Simulation summary

compound & symmetry & theory & result & experiment \\
\hline
cubic PuTe$_{2}$Th & Fm-3m, #225 & DFT-r2SCAN & ρ 10.71 g cm⁻³; energy relative to the most stable decomposition products 5 meV per atom; cohesive energy E$_{c}$ 4.79 eV atom⁻¹ & - \\
orthorhombic Cl$_{2}$O·H$_{2}$O & Imm2, #44 & r2SCAN+D4 & ρ 1.50 g cm⁻³; energy relative to the most stable decomposition products 168 meV per atom & - \\
1T-NbTe$_{2}$ & - & r2SCAN+D4 & ρ 7.01 g cm⁻³; DOS at the Fermi level 0.663 per eV per atom & NbTe2 (hexagonal): density 7.6 g/cm³ (298 K) \\
monoclinic As$_{3}$IrSi$_{3}$ & Cm, #8 & DFT-r2SCAN & ρ 6.41 g cm⁻³; energy relative to the most stable decomposition products -21 meV per atom; cohesive energy E$_{c}$ 4.60 eV atom⁻¹ & - \\
hexagonal RuSb & P6$_{3}$/mmc, #194 & DFT-r2SCAN & ρ 9.74 g cm⁻³; energy relative to the most stable decomposition products 127 meV per atom; cohesive energy E$_{c}$ 4.51 eV atom⁻¹; DOS at the Fermi level 0.57 per eV per atom & - \\
cubic F$_{6}$GaY & Fm-3m, #225 & DFT-r2SCAN & ρ 3.39 g cm⁻³; cohesive energy E$_{c}$ 5.18 eV atom⁻¹ & - \\
epsilon-O$_{5}$PV & Cc, #9 & r2SCAN+U & ρ 3.29 g cm⁻³; energy relative to the most stable decomposition products -64 meV per atom & - \\
tetragonal CuNi$_{3}$ & I4/mmm, #139 & DFT-PBE & ρ 8.95 g cm⁻³; energy relative to the most stable decomposition products 30 meV per atom; cohesive energy E$_{c}$ 4.42 eV atom⁻¹; DOS at the Fermi level 1.20 per eV per atom & - \\